Formula, Symmetry, Functional, Result
orthorhombic CsTc(O2)2NCl, P212121, r2SCAN shifted to the HSE06 gap, onset of direct absorption at 1 per μm 4.17 eV; calculated onset above band gap 0.01 eV; onset of direct absorption at 10 per μm 4.23 eV; direct absorption at 589 nm 0.00 per μm; efficiency of an ideal solar cell 0.5 μm thick by direct absorption 0.0 %
orthorhombic WMo2Fe, Cmm2, DFT-r2SCAN, plasma frequency 5.91 eV; rms Fermi velocity 6.11 ×10⁵ m/s; resistivity times mean free path 9.34 ×10⁻¹⁶ Ω m²; lowest plasma frequency 3.16 eV; highest plasma frequency 7.03 eV; resistivity times mean free path along best axis 6.96 ×10⁻¹⁶ Ω m²